Simulation summary

stannite Ag2CdGeSe4 (start: HSE06, carriers: electrons) was studied in G0W0@HSE06, with spin-orbit coupling where it matters, averaged at 300 K, over all directions, where its average electron effective mass me* from G0W0 equals 0.12 m_e. Within G0W0@r²SCAN, with spin-orbit coupling where it matters, averaged at 300 K, over all directions, AlInO3 in P63/mmc (start: r²SCAN, carriers: electrons) is found to have an average electron effective mass me* from G0W0 of 0.28 m_e. Zn5In2Te8 in I-4m2 (start: r²SCAN, carriers: electrons) was studied in G0W0@r²SCAN, with spin-orbit coupling where it matters, averaged at 300 K, over all directions, where its average electron effective mass me* from G0W0 equals 0.19 m_e. InGa3O6 in Cm (start: r²SCAN, carriers: both) was studied in G0W0@r²SCAN, with spin-orbit coupling where it matters, averaged at 300 K, over all directions, where its average electron effective mass me* from G0W0 equals 0.26 m_e and its G₀W₀ mean hole effective mass mh* equals 1.85 m_e. AgCd2InSe4 in I-42m (start: r²SCAN, carriers: both) was studied in G0W0@r²SCAN, with spin-orbit coupling where it matters, averaged at 300 K, over all directions, where its average electron effective mass me* from G0W0 equals 0.11 m_e and its G₀W₀ mean hole effective mass mh* equals 0.72 m_e. ilmenite-type GeO3Zn in R-3 (start: r²SCAN, carriers: electrons) was studied in G0W0@r²SCAN, with spin-orbit coupling where it matters, averaged at 300 K, over all directions, where its average electron effective mass me* from G0W0 equals 0.27 m_e. TbGa3(BO3)4 in R32 (start: r²SCAN, carriers: electrons) was studied in G0W0@r²SCAN, with spin-orbit coupling where it matters, averaged at 300 K, over all directions (remark: without spin-orbit coupling), where its average electron effective mass me* from G0W0 equals 0.38 m_e.